First-principles data

CH3NH* dissociation into CH3* + NH* on ScSi(010) with a mixed Sc/Si termination (c < a < b) / optB88-vdW//rev-vdW-DF2 (remark: not checked against measurements; the program warned about an electronic state) / energy of reaction with all species adsorbed separately: -0.02 eV
decomposition of adsorbed CHC to adsorbed CH and adsorbed atomic carbon on Si-terminated TaSi2(10-12) / r2SCAN+rVV10//rev-vdW-DF2 (remark: not checked against measurements; the surface itself rearranges) / energy of reaction with all species adsorbed separately: 0.47 eV
H-transfer step from adsorbed CH3NHC to the Ni(111) surface, CH3NHC* → CH3NC* + H* / rev-vdW-DF2 (remark: not checked against measurements) / energy of reaction with all species adsorbed separately: 0.06 eV
loss of one H atom from adsorbed RuO(OH) to the surface, forming RuO2* and H*, on Al-terminated RuAl(100) / optB88-vdW//rev-vdW-DF2 (remark: this method puts whole depositions too far uphill) / energy of reaction with all species adsorbed separately: -0.02 eV
clean (0001) facet of Ru, reaction Ti(NMe2)4 → C8H23N4Ti* + H* (by C-H scission; Ti(NMe2)4 = tetrakis(dimethylamido)titanium) at a full inhibitor layer of acetylacetone (enol) (bound by Hacac → C5H7O2* + ½ H2; 2.5 per nm²), 1.57 nm² of surface per supercell / optB88-vdW//r2SCAN+rVV10 (remark: not checked against measurements; a product has no bond to the surface, and might desorb; the inhibitors move aside, over an unknown barrier) / ΔEr for forming the adsorbed products from the non-interacting reactants: -0.06 eV
SiHCl3* → SiCl3* + H* on the Si/Ti-terminated C54-TiSi2(131) surface (lattice parameters a < b < c) / r2SCAN+rVV10//rev-vdW-DF2 (remark: not checked against measurements) / energy of reaction with all species adsorbed separately: -1.21 eV
amorphous Al2O3 with 7.2 OH per nm², reaction Mo(CO)6 → Mo(CO)5* + CO at a full inhibitor layer of trichloro(propyl)silane (bound by Si(nPr)Cl3 + H* → SiC3H7Cl2* + HCl; 2.7 per nm²), 1.11 nm² cell / rev-vdW-DF2//r2SCAN+rVV10 (remark: not checked against measurements; one patch of a glass that a learned potential made; the slab has a lower form) / ΔEr for forming the adsorbed products from the non-interacting reactants: 2.60 eV / energy of the separated products relative to the separated reactants: 2.75 eV
Cu2O(100) with a bridging OH density of 5.6 nm⁻², as a model of the native oxide on Cu, reaction SiMe3(NMe2) → SiMe3* + NMe2* (with further changes of bonds; SiMe3(NMe2) = (dimethylamino)trimethylsilane), 1.43 nm² of surface per supercell / HSE06-D3(BJ)//r2SCAN+rVV10 (remark: not checked against measurements; other bonds change too) / ΔEr for forming the adsorbed products from the non-interacting reactants: -1.38 eV
Mo(110) with a terrace Cl coverage of 0.9 nm⁻², etch step *MoCl3 + *Cl → MoCl4(g) (the Mo is an adatom, and takes Cl from the terrace), periodic surface cell, 1.12 nm² in area / r2SCAN+rVV10 (remark: not checked against measurements; the initial surface has a lower form; the open-shell product is less sure) / energy of reaction with the products at infinite separation: 6.13 eV
non-crystalline Si3N4, reaction Si-N + HF → Si-F + H-N of one molecule with one Si-N bond, at a typical 1.74 Å bond making Si–N–Si angles of 93° and 145°, target Si bonded to 4 N, leaving N to 3 Si / rev-vdW-DF2 on r2SCAN+rVV10 geometries (remark: the same calculation in r2SCAN+rVV10 missed its lab check on reaction energies; a learned potential made the glass; the molecule splits at another bond first; the attacked bond doesn't fully break) / overall reaction energy from the free gas molecule and guest-free glass to the product (negative if downhill): 0.18 eV
clean (110) facet of W, reaction Ru(tmm)(CO)3 → C7H5O3Ru* + H* (by C-H scission; Ru(tmm)(CO)3 = tricarbonyl(trimethylenemethane)ruthenium) at a full inhibitor layer of pyridine (bound by pyridine → C5H4N* + ½ H2; 4.7 per nm²), 1.48 nm² of surface per supercell / r2SCAN+rVV10 (remark: not checked against measurements; the inhibitors move aside, over an unknown barrier) / ΔEr for forming the adsorbed products from the non-interacting reactants: 1.12 eV
CH3CH* → CH3C* + H* on the N-terminated ε-TaN(10-11) surface / rev-vdW-DF2 (remark: not checked against measurements) / energy of reaction with all species adsorbed separately: -0.69 eV
loss of one H atom from adsorbed SiHCl2 to the surface, forming SiCl2* and H*, on Si-terminated Mo5Si3(110) / optB88-vdW//rev-vdW-DF2 (remark: not checked against measurements) / energy of reaction with all species adsorbed separately: -0.11 eV
CCCC(ads) → CCC(ads) + C(ads) on mixed-terminated (Al/Rh) RhAl(110) / RPBE//rev-vdW-DF2 (remark: not checked against measurements) / energy of reaction with all species adsorbed separately: 1.63 eV
Si0.5Ge0.5(100)(2×1) at 1 ML H coverage (one H on each dimer atom), reaction SiH3Me → SiH2Me* + H* (opening one of the surface's Si-Ge bonds; SiH3Me = methylsilane), 1.22 nm² of surface per supercell / rev-vdW-DF2//r2SCAN+rVV10 (remark: not checked against measurements; one random arrangement of the alloy) / ΔEr for forming the adsorbed products from the non-interacting reactants: -0.27 eV
clean (-111) facet of m-ZrO2, etch step *Zr + *OH + HBr(g) → *Zr-Br + H2O(g) (HBr turning OH into H2O; once the site has reacted with 1 HBr), periodic surface cell, 1.33 nm² in area / ωB97M-V//r2SCAN+rVV10 (remark: not checked against measurements; other bonds change too) / lowest reaction energy found among the sites, separated reactants to separated products: -0.39 eV
disordered RuO2 on Ru(0001) with an OH density of 3.8 nm⁻² (ruthenium native-oxide model), reaction SiMe3(NMe2) → C5H14NSi* + H* (by C-H scission; SiMe3(NMe2) = (dimethylamino)trimethylsilane), 1.57 nm² of surface per supercell / optB88-vdW//r2SCAN+rVV10 (remark: not checked against measurements; its electronic state is in doubt; one patch of a glass that a learned potential made) / ΔEr for forming the adsorbed products from the non-interacting reactants: -2.14 eV
AlN(0001) with 3/4 ML NH2 and 1/4 ML NH3 on the top-layer Al atoms, reaction N-H* + MoO2Cl2 → N-MoO2Cl* + HCl, 1.00 nm² of surface per supercell / rev-vdW-DF2//r2SCAN+rVV10 (remark: not checked against measurements; other bonds change too; the adsorbed by-product has given its proton to another atom; the polar slab has an unscreened field) / ΔEr for forming the adsorbed products from the non-interacting reactants: -1.02 eV / ΔE_des (gaseous product): 0.84 eV
clean TiN(100), reaction benzaldehyde → C7H5O* + H* (by C-H scission, with the H going to the surface's N), 1.16 nm² of surface per supercell / rev-vdW-DF2//r2SCAN+rVV10 (remark: not checked against measurements) / ΔEr for forming the adsorbed products from the non-interacting reactants: -0.06 eV
surface reaction Al(CH3CH(CH2)CH3)3(ads) + ScI3(ads) → Al(CH3CH(CH2)CH3)3I(ads) + ScI2(ads) on Al/Sc-terminated Al3Sc(111) / r2SCAN+rVV10//rev-vdW-DF2 (remark: this method puts whole depositions too far uphill; an adsorbate has partly split) / energy of reaction with all species adsorbed separately: 1.08 eV
a-HfO2 (6.7 OH/nm²), reaction Hf(NMe2)4 → HfC8H24N4(H)* (in which the surface's O-H bond parts, with what it took from the surface in brackets; Hf(NMe2)4 = tetrakis(dimethylamido)hafnium) at a full inhibitor layer of hexafluoroacetylacetone (enol) (bound by Hhfac + OH* → C5HO2F6* + H2O; 2.5 per nm²), 1.19 nm² of surface per supercell / rev-vdW-DF2//r2SCAN+rVV10 (remark: not checked against measurements; one patch of a glass that a learned potential made; other bonds change too) / ΔEr for forming the adsorbed products from the non-interacting reactants: -0.09 eV
reaction RuO* → Ru* + O* on Ru/Si-terminated CsCl-type RuSi(110) / r2SCAN+rVV10//rev-vdW-DF2 (remark: this method puts whole depositions too far uphill) / energy of reaction with all species adsorbed separately: -0.58 eV
dried amorphous SiO2 surface exposing strained Si sites (free OH density 1.4 nm⁻²), reaction SiH4 → SiH3* + H* (opening one of the surface's Si-O bonds), 1.45 nm² of surface per supercell / r2SCAN+rVV10 (remark: not checked against measurements; one patch of a glass that a learned potential made; the slab has a lower form) / ΔEr for forming the adsorbed products from the non-interacting reactants: -1.49 eV
clean Si(100)-p(2×2) with buckled dimers, reaction Hf(NEtMe)4 → Hf(NEtMe)3* + NEtMe* (dissociative adsorption), slab model with a 1.18 nm² lateral cell / r2SCAN+rVV10 (remark: not checked against measurements; other bonds change too) / reaction energy from separated reactants to product: -3.75 eV
SiCl3I(ads) → SiCl2I(ads) + Cl(ads) on Si-terminated IrSi(011) (axes b < a < c) / r2SCAN+rVV10//rev-vdW-DF2 (remark: not checked against measurements) / energy of reaction with all species adsorbed separately: -2.01 eV
fluorinated silica glass (SiOF) at 7 at.% F (simulated as Si36F8O68), reaction Si-F + HCl → Si-Cl + HF of one molecule with one Si-F bond, lowest value found among bonds of this type / rev-vdW-DF2 on r2SCAN+rVV10 geometries (remark: the same calculation in r2SCAN+rVV10 missed its lab check on reaction energies; the glass is a bond-switching model) / overall reaction energy from the separated molecule and glass to the reacted glass and gaseous by-product (negative if exothermic): 0.37 eV
SiCH2CHCH2(ads) → CH2CHCH2(ads) + Si(ads) on CoSi(100) (Co/Si termination) / rev-vdW-DF2 (remark: not checked against measurements) / energy of reaction with all species adsorbed separately: 0.04 eV
O-transfer step from adsorbed OC(O)CFO to the Cu(111) surface, OC(O)CFO* → CFC(O)O* + O* / optB88-vdW//rev-vdW-DF2 (remark: not checked against measurements) / energy of reaction with all species adsorbed separately: 1.83 eV
clean (110) face of GaAs, reaction Ga(CH3)3(g) → Ga(CH3)2* + CH3* (dissociative adsorption; Ga(CH3)2 goes to the As atom and CH3 to the Ga atom) at two top atoms that surface each other across a trough (bare Ga and bare As), slab model with a 1.35 nm² lateral cell / RPBE//r2SCAN+rVV10 (remark: not checked against measurements) / reaction energy from separated reactants to product: 0.10 eV
the reaction Ni(tmeda)Cl2* → NiCl2* + tmeda* on Ni-terminated δ-Ni2Si(100) (axes b < a < c), tmeda: tetramethylethylenediamine / rev-vdW-DF2 (remark: this method puts whole depositions too far uphill) / energy of reaction with all species adsorbed separately: -1.69 eV
bond scission in SiHCl2* yielding SiHCl* + Cl* on Si-terminated TiSi(210) (axes chosen so that b < c < a) / optB88-vdW//rev-vdW-DF2 (remark: not checked against measurements) / energy of reaction with all species adsorbed separately: -0.08 eV
a-TiO2 (4.1 OH/nm²), reaction [C5H13O2Si]* + Ru(tmm)(CO)3 → [C5H13O2Si]Ru(tmm)(CO)2* + CO (Ru(tmm)(CO)3 = tricarbonyl(trimethylenemethane)ruthenium) at a full inhibitor layer of trimethoxy(propyl)silane (bound by Si(nPr)(OMe)3 + H* → SiC5H13O2* + CH4O; 2.0 per nm²), 1.46 nm² of surface per supercell / ωB97M-V//r2SCAN+rVV10 (remark: not checked against measurements; one patch of a glass that a learned potential made) / ΔEr for forming the adsorbed products from the non-interacting reactants: 0.39 eV / energy of the separated products relative to the separated reactants: 0.60 eV